Within r2SCAN+rVV10, Fe(110) on Al-ended LiAlO2(101) (γ-LiAlO2 structure) is found to have an equilibrium interfacial distance d_0 of 1.67 Å. Ni(111) deposited on Pb-terminated PbTiO3(100) was studied in r2SCAN+rVV10, where its equilibrium interfacial distance d_0 equals 2.23 Å. Ni(111) deposited on LiTaO3(11−20) was studied in r2SCAN+rVV10, where its equilibrium interfacial distance d_0 equals 1.45 Å. TiAl(101) deposited on Pd-terminated PdCoO2(0001) was studied in r2SCAN+rVV10, where its equilibrium interfacial distance d_0 equals 1.98 Å. Within r2SCAN+rVV10, Ni(111) deposited on Si2N2O(110) is found to have an equilibrium interfacial distance d_0 of 1.77 Å. RuAl(110) deposited on Zr-terminated CaZrO3(010) was studied in r2SCAN+rVV10, where its equilibrium interfacial distance d_0 equals 1.49 Å. Fe(110) deposited on β-gallia-structured Ga2O3(100) was studied in r2SCAN+rVV10, where its equilibrium interfacial distance d_0 equals 2.16 Å. TiN(001) on GaN(10−10) (wurtzite structure) was studied in r2SCAN+rVV10, where its equilibrium interfacial distance d_0 equals 2.25 Å. Within r2SCAN+rVV10, Na(110) deposited on Zr-terminated SrZrO3(010) is found to have an equilibrium interfacial distance d_0 of 2.07 Å. Within r2SCAN+rVV10, TiN(001) deposited on MoO2(010) is found to have an equilibrium interfacial distance d_0 of 1.99 Å. Sc(0001) deposited on bixbyite-structured In2O3(110) was studied in r2SCAN+rVV10 (remark: the interface didn't stay intact), where its equilibrium interfacial distance d_0 equals -1.37 Å. In(101) deposited on β-gallia-structured Ga2O3(100) was studied in r2SCAN+rVV10, where its equilibrium interfacial distance d_0 equals 2.94 Å. Sn(100) on CaTiO3(001) (orthorhombic perovskite structure) was studied in r2SCAN+rVV10, where its equilibrium interfacial distance d_0 equals 2.39 Å. Ta(110) deposited on tetragonal zirconia-structured HfO2(001) was studied in r2SCAN+rVV10, where its equilibrium interfacial distance d_0 equals 1.46 Å. Within r2SCAN+rVV10, NiAl(110) deposited on AlPO4(10−12) is found to have an equilibrium interfacial distance d_0 of 2.23 Å. Within r2SCAN+rVV10, Au(001) deposited on Li2SiO3(100) is found to have an equilibrium interfacial distance d_0 of 2.56 Å. Within r2SCAN+rVV10, Al(111) deposited on MgF2(110) is found to have an equilibrium interfacial distance d_0 of 2.29 Å. Within r2SCAN+rVV10, Bi(0001) deposited on MgF2(110) is found to have an equilibrium interfacial distance d_0 of 2.49 Å. Ir(001) on Bi2O3(010) (bismite structure) was studied in r2SCAN+rVV10, where its equilibrium interfacial distance d_0 equals 1.48 Å. Ag(001) on Si3N4(10−10) (α-silicon nitride structure) was studied in r2SCAN+rVV10, where its equilibrium interfacial distance d_0 equals 1.90 Å. Within r2SCAN+rVV10, CuZn(110) deposited on anatase-structured TiO2(101) is found to have an equilibrium interfacial distance d_0 of 1.96 Å. Within r2SCAN+rVV10, TiAl(101) deposited on BeAl2O4(100) is found to have an equilibrium interfacial distance d_0 of 2.05 Å. Within r2SCAN+rVV10, W(110) on LaGaO3(100) (orthorhombic perovskite structure) (remark: the interface didn't stay intact) is found to have an equilibrium interfacial distance d_0 of 1.30 Å. Within r2SCAN+rVV10, Sb(0001) deposited on Li-terminated LiAlO2(101) is found to have an equilibrium interfacial distance d_0 of 2.45 Å.